Computed values

- TaNbCN [R3m], (11$\bar{2}$0) facet, 7.9-Å-thick slab: optB88-vdW work function 4.26 eV
- Hg4ZnSe5 [R3m], (11-20) surface, 6.5 Å film: DFT (PBE) surface energy 0.16 J/m²
- TaMo$_{2}$ [Fmmm], (110) facet, 5.3-Å-thick slab: DFT (PBE) work function 4.03 eV
- ScGaYAlN$_{4}$ [Pm], Y$_{\mathrm{Sc}}^{×}$ defect, 32-site supercell, all Δμ = 0 relative to the elemental phases: r²SCAN+D3(BJ)-ATM (remark: doubtful: it includes the strain energy of another functional's geometry) formation energy 0.44 eV
- Hf3S3Te2Se [C2/m]: PBE+D3(BJ) mean distance from Se to its 3 nearest neighbours 2.647 Å, mean distance from Te to its 3 nearest neighbours 2.850 Å
- TaNbC$_{2}$ [P4/mmm]: DFT (PBEsol) density of states within about 0.4 eV of the Fermi level 0.330 states/eV per atom, energy of mixing from TaC and NbC in the Fm-3m structure -3.398 meV/atom
- InGaO3 [R-3], (0001) surface, 9.4 Å film: PBE+D3 electron affinity 4.58 eV
- YSc4GaN6 [P2/m], O substituting for N (site 2 of 4), 1 in 12: DFT-LDA (remark: doubtful: it includes the strain energy of another functional's geometry) substitution energy -3.17 eV